Within r²SCANh, CdZnSi$_{2}$As$_{4}$ (space group #82) is found to have a high-frequency dielectric constant of 10.41, a frequency of the lowest-lying optic mode at the zone centre of 65 cm-1 and a wavenumber of the highest vibrational mode at the Brillouin zone center with TO–LO splitting of 411 cm-1. Na$_{3}$CaFe$_{2}$(PO$_{4}$)$_{3}$ (space group #12) was studied in HSE06, on the structure from r²SCAN+U, where its high-frequency dielectric constant equals 2.74. Within DFT (r2SCAN), LiLa$_{2}$SbS$_{5}$ (space group #62) is found to have a high-frequency dielectric constant of 8.71, a frequency of the lowest-lying optic mode at the zone centre of 17 cm-1, a wavenumber of the highest vibrational mode at the Brillouin zone center with TO–LO splitting of 566 cm-1, an average Born effective charge of Sb of 4.99 e and a largest principal refractive index of 3.03. Ge$_{4}$SiO$_{4}$TeSe$_{5}$ (space group #81) was studied in DFT (r2SCAN), where its high-frequency dielectric constant equals 3.45, its frequency of the lowest-lying optic mode at the zone centre equals 21 cm-1 and its wavenumber of the highest vibrational mode at the Brillouin zone center with TO–LO splitting equals 1008 cm-1. BiO2 (space group C2/c) was studied in DFT (r2SCAN), where its high-frequency dielectric constant equals 6.29, its minimum optical vibrational frequency equals 56 cm-1, its wavenumber of the highest vibrational mode at the Brillouin zone center with TO–LO splitting equals 656 cm-1, its wavenumber of the lowest infrared-active vibration equals 58 cm-1 and its width of the negative-permittivity region between 30 and 330 cm⁻¹ equals 1 cm-1. Within DFT (r2SCAN), CaAlAsO4 (space group Ccc2) is found to have a high-frequency dielectric constant of 3.15, a frequency of the lowest-lying optic mode at the zone centre of 69 cm-1 and a wavenumber of the highest vibrational mode at the Brillouin zone center with TO–LO splitting of 892 cm-1. Within DFT (r2SCAN), InGeP (space group #31) is found to have a high-frequency dielectric constant of 12.18. Pb$_{3}$MgS$_{4}$ (space group #217) was studied in DFT (r2SCAN), where its high-frequency dielectric constant equals 10.76, its frequency of the lowest-lying optic mode at the zone centre equals 34 cm-1, its wavenumber of the highest vibrational mode at the Brillouin zone center with TO–LO splitting equals 277 cm-1 and its average frequency ω$_{avg}$ of the polar lattice vibrations equals 71 cm-1. B$_{2}$P$_{2}$O$_{7}$F$_{2}$ (space group #1) was studied in DFT (r2SCAN), where its high-frequency dielectric constant equals 2.32, its frequency of the lowest-lying optic mode at the zone centre equals 83 cm-1 and its wavenumber of the highest vibrational mode at the Brillouin zone center with TO–LO splitting equals 1288 cm-1. ordered Ge$_{0.625}$Si$_{0.375}$S$_{2}$ (space group #1) was studied in DFT (r2SCAN), where its high-frequency dielectric constant equals 4.72. K$_{3}$NaBe$_{2}$F$_{8}$ (space group #164) was studied in DFT (r2SCAN), where its high-frequency dielectric constant equals 1.89, its minimum optical vibrational frequency equals -11 cm-1 and its wavenumber of the highest vibrational mode at the Brillouin zone center with TO–LO splitting equals 983 cm-1. ordered Ge$_{0.125}$Si$_{0.875}$O$_{2}$ (space group #152) was studied in hybrid DFT (HSE06), where its high-frequency dielectric constant equals 2.35, its frequency of the lowest-lying optic mode at the zone centre equals 46 cm-1 and its wavenumber of the highest vibrational mode at the Brillouin zone center with TO–LO splitting equals 1238 cm-1. Within HSE06, on the structure from r²SCAN+U, h-FeGdO₃ is found to have a high-frequency dielectric constant of 4.59. Within DFT (r2SCAN), Sc$_{6}$Ti$_{2}$O$_{13}$ (space group #38) is found to have a high-frequency dielectric constant of 4.25, a frequency of the lowest-lying optic mode at the zone centre of 80 cm-1, a wavenumber of the highest vibrational mode at the Brillouin zone center with TO–LO splitting of 837 cm-1 and an average frequency ω$_{avg}$ of the polar lattice vibrations of 197 cm-1. LaPSe$_{3}$ (space group #11) was studied in r²SCANh, where its high-frequency dielectric constant equals 8.28, its frequency of the lowest-lying optic mode at the zone centre equals 40 cm-1 and its wavenumber of the highest vibrational mode at the Brillouin zone center with TO–LO splitting equals 388 cm-1. Within hybrid DFT (HSE06), AgIr$_{2}$S$_{4}$ (space group #12) is found to have a high-frequency dielectric constant of 11.57, a frequency of the lowest-lying optic mode at the zone centre of 35 cm-1 and a wavenumber of the highest vibrational mode at the Brillouin zone center with TO–LO splitting of 431 cm-1.